DFT results

When V$_{2}$O$_{5}$ (vanadium(V) oxide) in #15 is calculated with r²SCAN+rVV10, the modulus of elasticity in shear is 24 GPa and the Young's modulus is 59 GPa.
We ran r²SCAN+rVV10 on LaYSiS$_{5}$ in #26 and found that its heat of formation is -1.75 eV atom⁻¹.
We ran PET-MAD, harmonic, on a structure that the potential relaxed and DFT didn't on Sr$_{3}$O$_{2}$(SO$_{4}$) in #2 and found that its lowest Γ-point optical phonon frequency from a machine-learned potential (negative if imaginary) is 9 cm-1, its ω$_{max}$(Γ) (MLIP, no LO-TO splitting) is 1222 cm-1, its phonon ω$_{min}$ over cell-doubling q (ML potential, < 0 if imaginary) is 1 cm-1, its largest imaginary phonon frequency from a machine-learning potential (given as negative, 0 if none) is 0 cm-1, its upper limit of the phonon spectrum predicted by an ML potential is 1222 cm-1 and its ⟨ω$_{ph}$⟩ (ML potential) is 360 cm-1.
When Zr$_{9}$CoPd$_{9}$Pb$_{8}$Bi in #44 is calculated with DFT-PBEsol, the highest magnetic moment on any atom is 1.04 μ_B, the saturation magnetisation μ_0M_s is 0.00 T, the absolute value of the spin polarization at E$_{F}$ is 0.00 % and the lowest energy among non-FM spin configurations, referenced to FM is -5 meV per magnetic atom.
When CrNiAg$_{2}$ in #139 is calculated with DFT (r2SCAN), the highest magnetic moment on any atom is 2.89 μ_B, the saturation magnetisation μ_0M_s is 0.00 T, the absolute value of the spin polarization at E$_{F}$ is 0.00 % and the lowest energy among non-FM spin configurations, referenced to FM is -354 meV per magnetic atom.
We ran DFT (r2SCAN) on MgNb$_{3}$O$_{6}$ in #182 and found that its heat of formation is -2.70 eV atom⁻¹.
When Cs$_{2}$ErInBr$_{6}$ in #225 is calculated with r²SCAN+rVV10, the density ρ is 4.31 g cm⁻³ and the energy relative to competing phases is 43 meV atom⁻¹.
When ZrTi$_{2}$Mo$_{18}$Se$_{24}$ in #2 is calculated with DFT (r2SCAN), the net magnetic moment μ is 0.00 μB/atom.
When CoPtGa$_{2}$O$_{6}$ in #166 is calculated with r²SCAN+U, the average volume per atom is 10.8 Å³/atom.
When tetragonal LaC2 in I4/mmm is calculated with DFT (r2SCAN), the net magnetic moment μ is 0.00 μB/atom.
When MgCr$_{2}$Te$_{4}$ in #227 is calculated with HSE06+D3, the computed smallest direct gap is 1.38 eV, the density ρ is 5.76 g cm⁻³ and the energy relative to competing phases is 39 meV atom⁻¹.
We ran r²SCAN+U on FeGaAlRhO$_{6}$ in #156 and found that its density ρ is 5.73 g cm⁻³ and its energy relative to competing phases is 79 meV atom⁻¹.